Calculated properties

compound; symmetry; method; remark; elastic constant C44 [GPa]; Poisson's ratio (Hill average); longitudinal speed of sound in a polycrystal [km/s]; transverse speed of sound in a polycrystal [km/s]; elastic Debye temperature [K]
tetragonal AuSbO4; I-4, no. 82; MACE-MPA-0 (machine-learned potential); doubtful: it relaxed to a cell whose proportions differ from the given one's by over 8%; 11.81; 0.269; 2.748; 1.546; 200.4